Simulation summary

trigonal AlGeP (P3m1), (112̄0) face, AlGeP-terminated, with AlGeP beneath, from the bulk band edges
functional: HSE06
E_vac − E_CBM: 3.86 eV

NbRhGe (F-43m), P on Ge's site, in the growth that favours it most
functional: r2SCAN with HSE06 band edges
remark: further charges may be stable
defect formation energy at the valence band maximum (q = +1): -0.21 eV
defect formation energy at the valence band maximum (q = 0): 1.13 eV

In5As3S3 (Pmm2), (010) surface, ending in InAs over InAs and InS, from the bulk band edges
functional: r2SCAN+rVV10
ionization potential: 4.96 eV

orthorhombic CdCu₂GeS₂Se₂ (Fmm2), F replacing Se (F_Se), optimal growth conditions for forming the defect
functional: r2SCAN with HSE06 band edges
defect formation energy with EF halfway between the VBM and CBM: 1.17 eV

Nb2P4O15 (P21), (001) surface, ending in O over 2 O
functional: r2SCAN
surface energy: 1.01 J/m2

monoclinic GeO₆Se₂ (P2₁/c), N replacing O (N_O), 4e site (0.28, 0.16, 0.98)
functional: r2SCAN with HSE06 band edges
free-to-bound emission linewidth at 300 K (electron capture in charge state 0): 0.68 eV

cubic ordered InAs₀.₈₇₅P₀.₁₂₅ (F4̄3m), In-site vacancy (V_In), Wyckoff position 16e (0.13, 0.13, 0.13), at the chemical potential limit most favorable to the defect
functional: r2SCAN+rVV10 with HSE06 band edges
defect formation energy at the valence band maximum (q = +1): 2.12 eV
defect formation energy at the valence band maximum (q = 0): 2.64 eV
defect formation energy at the valence band maximum (q = -3): 4.37 eV

scheelite-type SrMoO4 (I41/a), (101) surface, ending in Sr over O, from the bulk band edges
functional: r2SCAN
ionization potential: 6.03 eV